RuPtPdNi (Pmmm), in the FePtPdNi lattice
functional: PBE
calculated VBM–CBM gap: 0.0 eV